Simulation summary

Formula & System & Method & Remark & Result \\
\hline
(110) surface of molybdenum with a 2×1 superstructure of oxygen in threefold hollows at half-monolayer coverage & Ru atom (in C6H8Ru; bonded to 4 C, and to O and 3 Mo of the surface) of reacted (benzene)(1,3-cyclohexadiene)ruthenium (split into C6H8Ru (on Mo and O) and C6H6 (with no bond to the surface)), surface coverage 0.89 nm⁻² & r²SCAN ΔSCF on r²SCAN+rVV10 geometries & its lab check passed, but had no case like this; its calibration, in a metal, may not carry over; other products may be lower; less sure for a transition metal in a compound & Ru 3d5/2 XPS peak position on a Fermi-referenced binding-energy scale calibrated with one measured line 279.61 eV \\
gaseous WF2(OH) & name: difluoro(hydroxo)tungsten & B2GP-PLYP-D3(BJ)//ωB97X-D3(BJ) & not checked against measurements; a ground state's spin is unsure & ionization energy without geometry relaxation 8.44 eV; adiabatic ionization potential 7.62 eV; adiabatic electron affinity E_ea 1.10 eV \\
a-InGaZnO₄ at a low density of 5.53 g/cm³ & O atom (bonded to 2 In and 1 Zn; to 3 In and 1 Zn without the defect; 3.65 Å from the defect) at interstitial H (charge +1; as a hydroxyl; nearest metals In at 2.5 Å, Zn at 2.6 Å, In at 2.6 Å, Zn at 2.7 Å and Ga at 2.9 Å) & r2SCAN meta-GGA & such values missed their lab check; a learned potential made the glass; includes a lasting rearrangement of the glass & C_Q(¹⁷O) 5.37 MHz; electric-field-gradient (EFG) asymmetry η 0.16 \\
amorphous SiO₂ bearing 4.1 silicon-bound CH₃ groups per square nanometer & C atom (in a molecule with no bond to the surface; bonded to O and 2 C; one of 2 alike) of intact adsorbed hexafluoroacetylacetone (enol), surface coverage 0.69 nm⁻² & r²SCAN ΔSCF on r²SCAN+rVV10 geometries & not checked against measurements; one small patch, and a learned potential made the glass; at best metastable, as a reacted form is lower & C 1s binding energy shift relative to C bonded to O and 2 C in gas-phase Hhfac (heavy-atom neighbors at 1.23, 1.43 and 1.54 Å) -1.38 eV; initial-state part of the C 1s shift (relative to C bonded to O and 2 C in gaseous Hhfac, 1.23, 1.43 and 1.54 Å from its heavy neighbours) -0.46 eV; final-state (screening) part of the C 1s shift (relative to C bonded to O and 2 C in gaseous Hhfac, 1.23, 1.43 and 1.54 Å from its heavy neighbours) -0.92 eV \\